First-principles data

| formula | symmetry | system | functional | remark | result |
|---|---|---|---|---|---|
| CaIrFeGe$_2$ | I-4m2 | copper atom occupying an iron lattice site, 1 out of 5 | r2SCAN | - | DOS within ~0.4 eV of E$_F$ 0.509 states/eV per atom; spin polarization near E$_F$ -6.95 %; cell spin magnetic moment 10.99 μ_B; maximum atom-resolved spin moment 2.802 μ_B |
| NiAs-type SnCu | P63/mmc | Rh substituting for Sn, 1 in 16 | mBEEF | - | DOS within ~0.4 eV of E$_F$ 0.363 states/eV per atom |
| Hf$_5$C$_3$Si$_2$ | C2/m | - | r2SCAN | - | DOS within ~0.4 eV of E$_F$ 0.284 states/eV per atom |
| Pt$_2$GeSi$_2$ | P-1 | - | r2SCAN | - | DOS within ~0.4 eV of E$_F$ 0.291 states/eV per atom |
| Ta$_3$MoAs$_3$P | Cm | - | r2SCAN+SOC | - | DOS within ~0.4 eV of E$_F$ 0.357 states/eV per atom |
| Pt2NiSi4 | R-3m | neutral Si vacancy (9-fold site), 28-atom cell | HSE06 | - | DOS within ~0.4 eV of E$_F$ 0.283 states/eV per atom |
| MgAuSe$_2$O$_6$ | P-1 | neutral native oxygen interstitial, 30-site supercell | r2SCAN-L | doubtful: the average over energy may be far from the value at the Fermi level itself, and can even change the other way | DOS within ~0.4 eV of E$_F$ 0.119 states/eV per atom |
| V$_2$Co$_3$NiSi$_6$ | R3m | - | HSE06 | - | DOS within ~0.4 eV of E$_F$ 0.273 states/eV per atom |
| Heusler MnFe$_2$Al | Fm-3m | platinum atom occupying an aluminum lattice site, x_Pt = 12.5% | OFR2 | not the ground state | DOS within ~0.4 eV of E$_F$ 0.907 states/eV per atom; spin polarization near E$_F$ 57.10 %; cell spin magnetic moment 19.05 μ_B; maximum atom-resolved spin moment 2.255 μ_B |
| Hf3S3Se2Te | P3m1 | neutral Se-on-Te antisite, 36-atom cell | r2SCAN+D3(BJ) | - | DOS within ~0.4 eV of E$_F$ 0.128 states/eV per atom |
| RhPd$_7$ | Fm-3m | neutral vacant palladium site (next to 12 Pd), 32-site supercell | HSE06 | - | DOS within ~0.4 eV of E$_F$ 1.141 states/eV per atom |
| PuSe | Fm-3m | Ta substituting for Pu, 1 in 16 | PBEsol | - | DOS within ~0.4 eV of E$_F$ 2.803 states/eV per atom; spin polarization near E$_F$ 89.36 %; cell spin magnetic moment 85.8 μ_B; maximum atom-resolved spin moment 5.071 μ_B |
| Y$_2$MnNi$_4$P$_3$ | P-4m2 | neutral interstitial nitrogen atom, 40-site supercell | r2SCAN+rVV10 | - | DOS within ~0.4 eV of E$_F$ 0.515 states/eV per atom; spin polarization near E$_F$ 1.65 %; cell spin magnetic moment 16.27 μ_B; maximum atom-resolved spin moment 3.666 μ_B |
| Ca$_6$MgGa | C2/m | - | mBEEF | - | DOS within ~0.4 eV of E$_F$ 0.722 states/eV per atom |
| Zr$_2$VAl$_3$ | R-3m | neutral vacant vanadium site, 24-site supercell | r2SCAN+D3(BJ)-ATM+SOC | - | DOS within ~0.4 eV of E$_F$ 0.809 states/eV per atom |
| tetragonal Fe$_2$B | - | carbon atom occupying a boron lattice site, 1 out of 8 | r2SCAN | - | DOS within ~0.4 eV of E$_F$ 0.458 states/eV per atom; spin polarization near E$_F$ -43.98 %; cell spin magnetic moment 36.92 μ_B; maximum atom-resolved spin moment 2.523 μ_B |
| Hf$_6$RuGa$_2$ | P-62m | - | r2SCAN | - | DOS within ~0.4 eV of E$_F$ 0.900 states/eV per atom |
| Pt$_2$B | P6$_3$/mmc | sodium atom occupying a platinum lattice site, 1 out of 16 | rev-vdW-DF2 | - | DOS within ~0.4 eV of E$_F$ 0.444 states/eV per atom |
| WPtAl | I-4m2 | - | PBEsol | - | DOS within ~0.4 eV of E$_F$ 0.484 states/eV per atom |
| VCr$_3$ | P4/mmm | neutral interstitial oxygen atom, 32-site supercell | r2SCAN-L | - | DOS within ~0.4 eV of E$_F$ 0.668 states/eV per atom |
| IrAl6Si2 | P31m | neutral Ir-on-Al antisite (4-fold site), 27-atom cell | r2SCAN | - | DOS within ~0.4 eV of E$_F$ 0.284 states/eV per atom |
| FeRh$_2$Al$_3$ | P4/mmm | neutral vacant iron site, 24-site supercell | rMS-RPBEl | - | DOS within ~0.4 eV of E$_F$ 0.302 states/eV per atom |
| Y$_2$Sc$_2$BBr$_5$ | C2/m | neutral scandium-on-yttrium antisite, 30-site supercell | PBEsol | - | DOS within ~0.4 eV of E$_F$ 0.402 states/eV per atom |
| YSc$_4$ | I4/mmm | neutral vacant scandium site (next to 12 Sc), 25-site supercell | r2SCAN | - | DOS within ~0.4 eV of E$_F$ 1.788 states/eV per atom |
| Y2ScNiCu2Al3 | Amm2 | neutral Cu vacancy, 36-atom cell | PBEsol | - | DOS within ~0.4 eV of E$_F$ 0.737 states/eV per atom |
| ZnRu7Si8 | Cmmm | middle pair | HSE06 | - | DOS within ~0.4 eV of E$_F$ 0.175 states/eV per atom |
| Y5Al3C4 | P4/mbm | B substituting for C (next to 2 Al), 12.5% B | r2SCAN | - | DOS within ~0.4 eV of E$_F$ 0.289 states/eV per atom |
| TaW$_3$Mo | Fmm2 | - | r2SCAN+SOC | - | DOS within ~0.4 eV of E$_F$ 0.421 states/eV per atom |
| A15 V$_3$Au | Pm-3n | platinum atom occupying a gold lattice site, 1 out of 8 | r2SCAN | doubtful: the cells may be in different spin or electronic states, so their differences needn't come from the stated change | DOS within ~0.4 eV of E$_F$ 1.049 states/eV per atom; cell spin magnetic moment 14.08 μ_B |
| WC-type ZrTe | - | calcium atom occupying a zirconium lattice site, 1 out of 18 | r2SCAN | - | DOS within ~0.4 eV of E$_F$ 0.387 states/eV per atom |
| MgCo | Fd-3m | copper atom occupying a cobalt lattice site (site 1 of 2), 1 out of 12 | LDA | - | DOS within ~0.4 eV of E$_F$ 1.073 states/eV per atom; spin polarization near E$_F$ -17.54 %; cell spin magnetic moment 4.634 μ_B; maximum atom-resolved spin moment 0.698 μ_B |
| NaCd$_4$As$_3$ | R-3m | aluminum atom occupying a cadmium lattice site (3-fold site), 1 out of 16 | r2SCAN | - | DOS within ~0.4 eV of E$_F$ 0.134 states/eV per atom |